Calculated properties

r²SCAN+rVV10 predicts that MoSnS2Se2 (Pm, #6) has a ⟨d⟩ from the Mo site to its 6 NNs of 2.500 angstrom.
DFT (r2SCAN) predicts that MoNbCN (P21/m) has a ⟨d⟩ from the Mo site to its 6 NNs of 2.235 angstrom.